{"formula": "ZnTe", "sg": "P6_422", "case": "+1.2% (11-20) biaxial strain", "xc": "bond-order (force field)", "remark": "doubtful: it relaxed to a cell whose proportions differ from the given one's by over 8%", "strain-induced change in total energy [meV/atom]": 2.258, "mean in-plane stress σ∥ (positive = tensile) [GPa]": 1.215}
{"formula": "V2Te", "sg": "P4/nmm", "case": "fixed Ta2Te cell", "xc": "rVV10", "calculated energy band gap [eV]": 0.0}
{"formula": "RuTiAl", "sg": "I4mm", "xc": "DFT (PBEsol)", "remark": "doubtful: it relaxed to a cell whose proportions differ from the given one's by over 8%", "density of states within about 0.4 eV of the Fermi energy [states/eV per atom]": 0.824, "electron spin polarization in an energy window around EF [%]": 2.42, "frequency of the highest optical mode at Γ in the computed cell [cm-1]": 386.6, "largest on-site spin moment [μB]": 0.390, "ΔH_mix relative to RuAl2 (I4/mmm) and RuTi2 (I4/mmm) [meV/atom]": 2.855}
{"formula": "In3AlP3As", "sg": "Amm2", "xc": "HSE06 hybrid DFT", "calculated energy band gap [eV]": 1.7}
{"formula": "Ta2Si", "sg": "I4/mcm", "case": "+3% biaxial strain in the (001) plane, other dimensions held", "xc": "PET-OMAD-S (machine-learned potential)", "strain-induced change in total energy [meV/atom]": 36.48, "mean in-plane stress σ∥ (positive = tensile) [GPa]": 11.55}
{"formula": "L12 Ti3Al", "xc": "PET-OMAD-S (machine-learned potential)", "heat of formation [eV per atom]": -0.3, "observed": "Ti3Al (ε): formation enthalpy -110 kJ/mol"}
{"formula": "SrScPt2Zn", "sg": "I-4m2", "xc": "SevenNet-0 (machine-learned potential)", "polycrystalline shear modulus in the Voigt-Reuss-Hill approximation [GPa]": 18.39, "Young's modulus (Voigt–Reuss–Hill average) [GPa]": 51.37, "elastic constant C11 [GPa]": 87.38, "elastic constant C12 [GPa]": 70.64, "elastic constant C13 [GPa]": 79.43, "elastic constant C33 [GPa]": 139.9}
{"formula": "SrLaZn2Si2", "sg": "C2/m", "xc": "PET-OMat-S (machine-learned potential)", "cell volume per atom [Å^3/atom]": 23}